Calculated properties

Formula  Symmetry  System  Functional  Remark  Result
alpha-quartz SiO₂  -  (Fᵢ–C_Si) defect complex, overall spin moment 1 μB when the defect charge is -2, 0 μB when it is -3  r2SCAN  it has rearranged away from the named sites; the pair isn't bound at some charges; an unsure charge correction  generalized coordinate change ΔQ, charge states -2/-3 14.75 amu^½ Å; max. atomic displacement, -2/-3 1.58 angstrom
single W adatom on Cu(111) covered by one pseudomorphic Zn layer  -  -  transition-state theory on PBEsol  not checked against measurements; the adatom is only metastable, as it can enter the surface; the adatom is metastable, as it's lower once it enters or rearranges the surface; functionals disagree on its spin; the added element's arrangement is assumed; the prefactor is assumed, and may be tenfold off  per-path rate constant for hopping in the lowest-barrier direction at 25 °C 21000 s⁻¹; per-path rate constant for hopping in the lowest-barrier direction at 100 °C 1.3e+06 s⁻¹; per-path rate constant for hopping in the lowest-barrier direction at 250 °C 1.6e+08 s⁻¹; per-path rate constant for hopping in the lowest-barrier direction at 400 °C 2.5e+09 s⁻¹
AlN  -  (Hf_Al–Hf_Al) defect complex, charge -1, spin 1/2, about Cs symmetry, nucleus: Al with 4 N at 1.86 to 1.90 Å, 3.3 Å from the atom with the most spin, mean of 2 alike  DD-PBE0 on HSE06 geometries  the isotropic part lacks core polarization  isotropic ²⁷Al HFCC 17.3 MHz; ²⁷Al anisotropic hyperfine constant b (A∥ = a + 2b) 1.31 MHz
Si on Hf's site near the interface of HfO2 on Si(001)  -  in amorphous HfO₂, 3.6 Å from interface 1 (HfO₂ on the top Si(001) surface), site bonded to 8 O  HSE06  one site in one model; shallow levels aren't counted; includes a wider rearrangement of the stack  charge state stable for all Fermi levels in the Si band gap 0.00 e
hydroxylated monoclinic HfO2(-111), with 2.3 terminal OH, 2.3 bridging OH and 2.3 H2O per nm²  -  O atom (in C5H7O2; bonded to C; accepting 3 H bonds from O) of reacted acetylacetone (enol) (split into C5H7O2 (on Hf) and H (on O)), coverage 0.76 per nm²  r²SCAN ΔSCF on r²SCAN+rVV10 geometries  its lab check passed, but had no case like this; other products may be lower  O 1s BE (vs. E_vac of the adsorbate-free surface, one-point calibration to experiment) 536.21 eV; O 1s binding energy shift relative to the substrate peak 1.48 eV; ΔBE_initial(O 1s) vs. substrate peak 0.72 eV; O 1s final-state shift vs. the substrate line 0.76 eV
gas-phase reaction HfCp2Cl2 + Si(OSiH3)3 → HfCp2Cl + SiCl(OSiH3)3  -  second reactant: a molecular model of an E′ centre, which is a threefold Si with an unpaired electron; surface modeled: silica  transition-state theory with Eckart tunneling on PW6B95-D3(BJ)//ωB97X-D3(BJ)  not checked against measurements; strong spin-orbit coupling is left out  log₁₀ of the rate coefficient in cm³ molecule⁻¹ s⁻¹ at 100 °C in the high-pressure limit -17.3; log₁₀ of the rate coefficient in cm³ molecule⁻¹ s⁻¹ at 200 °C in the high-pressure limit -17.2; log₁₀ of the rate coefficient in cm³ molecule⁻¹ s⁻¹ at 300 °C in the high-pressure limit -17.2; log₁₀ of the rate coefficient in cm³ molecule⁻¹ s⁻¹ at 400 °C in the high-pressure limit -17.1
aqueous reaction between the NH₂O⁻ anion and Si(SiH₃)₂F-H (a cluster analogue of silicon) that breaks the Si–H bond  -  explicit solvation by 3 further H2O, 1 mol dm⁻³ etchant, associative mechanism as an alternative to the lowest route found  DLPNO-CCSD(T)/CBS//B3LYP-D4 plus ωB97M-V/SMD solvation  this method missed its lab check; rough, as a constrained structure stands in for a saddle  ΔG‡ at 25 °C (maximum rise in G from the reactants or any prior minimum) 87.3 kJ mol⁻¹
pristine tungsten (110) substrate  -  Cl atom (bonded to Si) of intact adsorbed SiH2Cl2, coverage = 0.88/nm2  r²SCAN on r²SCAN+rVV10 geometries  at best metastable, as a reacted form is lower  ground-state partial charge on Cl from Bader analysis -0.75 e; Bader charge of Cl with the core hole (hole charge included) -0.05 e; change in adsorbate Bader electron population from the ground state to the core-hole state (overestimates electron transfer) 0.61
aqueous cleavage of the Ge-O bond of GeH2(GeH3)-OH (a cluster model of germanium) by F⁻  -  microsolvated by 3 extra waters, 1 mol/L etchant, associative route  ωB97M-V/C-PCM//B3LYP-D4  this method missed its lab check  ΔG(separated reactants → product complex) at 25 °C 93.5 kJ mol⁻¹
V₂AlC  P6₃/mmc, hexagonal  Znᵢ  PBEsol on r²SCAN geometries  not checked against measurements  dissolution energy of Zn, referenced to bulk Zn 2.76 eV
otherwise clean GaSb(110) surface  -  reaction Ga(CH3)2* → GaCH3* + CH3* (decomposition of an adsorbed fragment; the group's CH3 moves to a surface Ga atom that is three or more bonds from its site, and its Ga atom bonds to a surface Sb atom that is two bonds from its site) at two bonded surface atoms (Ga-CH3 and Sb-Ga(CH3)2), slab model with a 1.58 nm² lateral cell  HSE06-D3(BJ)//r²SCAN+rVV10  not checked against measurements  reaction energy, E(products) − E(reactants) 0.65 eV; reaction energy to the product at the most stable site found 0.24 eV
the gas-phase ligand exchange Ga(CH3)3 + GeH4 → GaH(CH3)2 + GeH3CH3  -  -  transition-state theory with Eckart tunneling on CCSD(T)//ωB97X-D3(BJ)  not checked against measurements; its basis overbinds saddles with such heavy atoms, so the barrier is probably too low  log₁₀ of the rate coefficient in cm³ molecule⁻¹ s⁻¹ at 100 °C in the high-pressure limit -33.0; log₁₀ of the rate coefficient in cm³ molecule⁻¹ s⁻¹ at 200 °C in the high-pressure limit -28.9; log₁₀ of the rate coefficient in cm³ molecule⁻¹ s⁻¹ at 300 °C in the high-pressure limit -26.2; log₁₀ of the rate coefficient in cm³ molecule⁻¹ s⁻¹ at 400 °C in the high-pressure limit -24.2